DFT results

Q: What does r2SCAN give for tetragonal Sc5Co2Cu (space group No. 140)?
A: The g(E_F) is 0.83 per eV per atom.

Q: What does r2SCAN give for hexagonal Sc3NiAu2Zn3 (space group No. 189)?
A: The g(E_F) is 0.69 per eV per atom.

Q: What does r2SCAN give for monoclinic La2FeCoGe2C (space group No. 8)?
A: The g(E_F) is 0.32 per eV per atom.

Q: What does r2SCAN give for orthorhombic Rb2K2F5 (space group No. 64)?
A: The g(E_F) is 1.17 per eV per atom.

Task: estimate the r2SCAN result for orthorhombic Ba2InSi (space group No. 38).
Answer: g(E_F) 0.48 per eV per atom

Q: What does r2SCAN give for monoclinic Ti2Pd5Pt5 (space group No. 12)?
A: The g(E_F) is 0.73 per eV per atom.

Q: What does r2SCAN give for Hf3NiRu2 (space group P4/mmm)?
A: The g(E_F) is 0.40 per eV per atom.

Task: estimate the r2SCAN result for orthorhombic ScPd2Zn10 (space group No. 69).
Answer: g(E_F) 0.41 per eV per atom

Q: What does r2SCAN give for Ag2RuF8 (space group C2/m)?
A: The g(E_F) is 0.097 per eV per atom.

Task: estimate the r2SCAN result for orthorhombic CaAg10Zn2 (space group No. 69).
Answer: g(E_F) 0.29 per eV per atom

Task: estimate the r2SCAN result for monoclinic Pd8SnTe2 (space group No. 8).
Answer: g(E_F) 0.35 per eV per atom

Task: estimate the r2SCAN result for rhombohedral Sc2MgHf (space group No. 166).
Answer: g(E_F) 0.72 per eV per atom

Q: What does r2SCAN give for La2MgPd3Al4 (space group P-4m2)?
A: The g(E_F) is 0.73 per eV per atom.

Q: What does r2SCAN give for monoclinic MnIr2 (space group No. 8)?
A: The g(E_F) is 0.64 per eV per atom.

Q: What does r2SCAN give for Ti5Nb2Rh (space group Fmm2)?
A: The g(E_F) is 1.30 per eV per atom.

Q: What does r2SCAN give for tetragonal Ni15GaSi4 (space group No. 123)?
A: The g(E_F) is 0.53 per eV per atom.

Task: estimate the r2SCAN result for BaAu6Sn2 (space group P4/mmm).
Answer: g(E_F) 0.26 per eV per atom

Task: estimate the r2SCAN result for monoclinic HfTa8Nb2 (space group No. 12).
Answer: g(E_F) 1.34 per eV per atom

Q: What does r2SCAN give for tetragonal Zr2Ni9Zn (space group No. 123)?
A: The g(E_F) is 0.42 per eV per atom.

Task: estimate the r2SCAN result for tetragonal Y4ScS4 (space group No. 87).
Answer: g(E_F) 0.63 per eV per atom

Task: estimate the r2SCAN result for Nb4BTe5 (space group C2/m).
Answer: g(E_F) 0.29 per eV per atom

Q: What does r2SCAN give for Ru3PtAl4 (space group Pmmm)?
A: The g(E_F) is 0.49 per eV per atom.

Task: estimate the r2SCAN result for Y3PtSn3 (space group C2/m).
Answer: g(E_F) 0.53 per eV per atom

Task: estimate the r2SCAN result for tetragonal ordered Ba0.75Sr0.25In (space group No. 123).
Answer: g(E_F) 0.11 per eV per atom

Q: What does r2SCAN give for monoclinic MgHfZn11 (space group No. 12)?
A: The g(E_F) is 0.22 per eV per atom.

Q: What does r2SCAN give for NbCu3Zn2 (space group P4/mmm)?
A: The g(E_F) is 0.41 per eV per atom.

Task: estimate the r²SCAN+rVV10 result for monoclinic Ag3ThBr2Cl6 (space group No. 12).
Answer: g(E_F) 0.55 per eV per atom

Q: What does r2SCAN give for Sr2AgGa (space group P21/m)?
A: The g(E_F) is 0.55 per eV per atom.

Task: estimate the r2SCAN result for TaNbW2 (space group P4/mmm).
Answer: g(E_F) 0.70 per eV per atom

Q: What does r2SCAN give for Ca3Ni2Zn2Sb4 (space group P-3m1)?
A: The g(E_F) is 0.42 per eV per atom.

Q: What does r2SCAN give for tetragonal ThV2Si2C (space group No. 123)?
A: The g(E_F) is 0.55 per eV per atom.

Q: What does r2SCAN give for YbAl3AmO7 (space group Cmm2)?
A: The g(E_F) is 0.87 per eV per atom.